Formula  Symmetry  Case  Functional  Remark  Result
Pb3HgSTe3  #38  -  PET-OMAD-S (machine-learned potential)  -  lowest optical-branch frequency at the BZ center (negative for an imaginary mode) 21.49 cm⁻¹; directionally averaged lattice thermal conductivity κL at room temperature 0.722 W m-1 K-1; average κL at room temperature (isotopically pure) 0.725 W m-1 K-1
thorium nitride bromide (ThNBr)  #129  biaxially strained by -0.5% in the (001) plane  DFT (LDA)  doubtful: it relaxed to a cell whose proportions differ from the given one's by over 8%  lowest optical-branch frequency at the BZ center (negative for an imaginary mode) 85.96 cm⁻¹
LaPdP  #216  -  AM05  -  lowest optical-branch frequency at the BZ center (negative for an imaginary mode) 117.2 cm⁻¹
Cu2Al2S3Te  #5  -  PET-MAD-S 1.6 (machine-learned potential)  -  lowest optical-branch frequency at the BZ center (negative for an imaginary mode) 66.18 cm⁻¹